Q: What does SevenNet-0 (machine-learned potential) give for the (110) face of orthorhombic lithium niobium oxide (Li3NbO4) (space group Pmn21, no. 31) (8.5-Å-thick slab)?
A: The surface energy is 0.5 J/m2.

Q: What does r²SCAN give for the (110) face of cubic MgHfNiZn intermetallic (space group F-43m, no. 216) (11.1-Å-thick slab)?
A: The surface energy is 1.6 J/m2.

Task: estimate the MACE-MPA-0 (machine-learned potential) result for the (100) face of tetragonal calcium yttrium oxide (CaY2O2) (space group I4/mmm, no. 139) (7.8-Å-thick slab).
Answer: surface energy 0.6 J/m2

Q: What does HISS give for the (010) face of orthorhombic Rh6NiAl5 intermetallic (space group Cmmm, no. 65) (18.8-Å-thick slab) (remark: doubtful: it includes the strain energy of another functional's geometry)?
A: The surface energy is 2.2 J/m2.

Task: estimate the GAM result for the (100) face of tetragonal LaPd5Ag2 intermetallic (space group I4/mmm, no. 139) (10.4-Å-thick slab) (remark: doubtful: it includes the strain energy of another functional's geometry).
Answer: surface energy 1.0 J/m2

Q: What does PET-OMat-S (machine-learned potential) give for the (11-20) surface of SrCaZn2Si2 (space group P-3m1) (10.5 Å film)?
A: The surface energy is 0.9 J/m2.

Task: estimate the r2SCAN+D3(BJ) result for the (100) surface of SrAgZnSi2 (space group I-4m2) (8.5 Å film).
Answer: surface energy 1.3 J/m2

Q: What does r²SCAN give for the (010) face of orthorhombic sodium platinum sulfide (Na2PtS2) (space group Immm, no. 71) (9.9-Å-thick slab)?
A: The surface energy is 0.6 J/m2.

Task: estimate the HSE result for the (101) surface of V2MoRu3 (space group P4/mmm) (11.1 Å film) (remark: doubtful: it includes the strain energy of another functional's geometry).
Answer: surface energy 2.3 J/m2

Q: What does r²SCAN give for the (11-20) surface of Ba4PdCuZn2 (space group P-6m2) (11.2 Å film)?
A: The surface energy is 0.5 J/m2.

Task: estimate the r2SCAN+D3(BJ)-ATM result for orthorhombic BiPO4 (100) (space group Cmcm, no. 63) (7.0-Å-thick slab).
Answer: surface energy 0.6 J/m2

Task: estimate the HSE result for the (100) face of tetragonal potassium magnesium hydride (K2MgH4) (space group I4/mmm, no. 139) (10.0-Å-thick slab).
Answer: surface energy 0.4 J/m2

Q: What does GGA-PBEsol give for the (010) surface of C54 TiGe2 (space group Fddd) (6.4 Å film)?
A: The surface energy is 1.5 J/m2.

Q: What does r2SCAN+D3(BJ) give for the (100) face of tetragonal VMoRu intermetallic (space group P4/nmm, no. 129) (7.5-Å-thick slab)?
A: The surface energy is 3.6 J/m2.

Task: estimate the r²SCAN result for the (0001) face of rhombohedral palladium nickel antimonide (Pd3NiSb8) (space group R-3, no. 148) (3.7-Å-thick slab).
Answer: surface energy 0.5 J/m2

Task: estimate the HSE result for orthorhombic CdHg2SeTe2 (100) (space group Cmc21, no. 36) (20.2-Å-thick slab) (remark: doubtful: it includes the strain energy of another functional's geometry).
Answer: surface energy 0.1 J/m2

Q: What does mBEEF give for the (001) face of orthorhombic niobium rhodium arsenide (NbRhAs2) (space group Pnma, no. 62) (12.7-Å-thick slab) (remark: doubtful: it includes the strain energy of another functional's geometry)?
A: The surface energy is 1.8 J/m2.

Q: What does HSE give for the (100) face of tetragonal potassium lithium chromium oxide (KLiCrO4) (space group I-4, no. 82) (8.3-Å-thick slab)?
A: The surface energy is 0.2 J/m2.

Task: estimate the r2SCAN+D3(BJ)-ATM result for tetragonal AlBAs2 (100) (space group P-4m2, no. 115) (12.8-Å-thick slab).
Answer: surface energy 1.0 J/m2

Q: What does MS-B86bl give for the (10-11) face of rhombohedral Ca4Pt3 intermetallic (space group R-3m, no. 166) (8.3-Å-thick slab)?
A: The surface energy is 0.8 J/m2.

Q: What does r2SCAN+SOC give for tetragonal BaMgAsF (100) (space group P4/nmm, no. 129) (13.1-Å-thick slab) (remark: doubtful: it includes the strain energy of another functional's geometry)?
A: The surface energy is 0.8 J/m2.

Q: What does GGA-PBEsol give for trigonal Hf2CN4 (11-20) (space group P-3m1, no. 164) (3.5-Å-thick slab)?
A: The surface energy is 1.2 J/m2.

Q: What does r²SCAN give for the (010) surface of AgGaTe2 (space group P21/c) (4.1 Å film)?
A: The surface energy is 0.2 J/m2.

Task: estimate the HSE result for the (110) face of orthorhombic W2Pt3Pd intermetallic (space group Pmm2, no. 25) (4.5-Å-thick slab) (remark: doubtful: it includes the strain energy of another functional's geometry).
Answer: surface energy 2.1 J/m2

Q: What does r²SCAN give for the (010) surface of Ir3B2 (space group Fdd2) (6.0 Å film)?
A: The surface energy is 2.8 J/m2.

Q: What does HISS give for the (010) surface of WSi2C3 (space group Imm2) (19.1 Å film) (remark: doubtful: it includes the strain energy of another functional's geometry)?
A: The surface energy is 1.3 J/m2.

Q: What does PET-OMat-S (machine-learned potential) give for the (110) face of tetragonal Ti5Pt4Pd intermetallic (space group P4/mmm, no. 123) (5.9-Å-thick slab)?
A: The surface energy is 1.9 J/m2.

Task: estimate the PET-OMat-S (machine-learned potential) result for tetragonal Hf5C4N (001) (space group I4/m, no. 87) (6.9-Å-thick slab).
Answer: surface energy 1.7 J/m2

Task: estimate the r2SCAN+SOC result for the (100) face of orthorhombic AuAg4In intermetallic (space group Cmmm, no. 65) (8.2-Å-thick slab).
Answer: surface energy 1.0 J/m2

Task: estimate the HSE result for the (100) face of monoclinic Ti4Ta4W3 intermetallic (space group C2/m, no. 12) (14.4-Å-thick slab) (remark: doubtful: it includes the strain energy of another functional's geometry).
Answer: surface energy 2.3 J/m2

Q: What does r²SCAN give for the (100) surface of Nb6WPd (space group I4/mmm) (11.4 Å film)?
A: The surface energy is 2.4 J/m2.

Task: estimate the MACE-MPA-0 (machine-learned potential) result for monoclinic Ga3P2As (010) (space group Cc, no. 9) (17.5-Å-thick slab).
Answer: surface energy 0.7 J/m2